Compound & Space group & Case & Theory & Result \\
\hline
GeSi2N4 & P21/m & (010) surface, 5.9 Å film & DFT (PBEsol) & computed smallest valence-to-conduction band gap at the same k-point 1.604 eV \\
CdCu2Mg2O6Zn & Cm & - & DFT (PBE) & volume 12.8 Å³/atom \\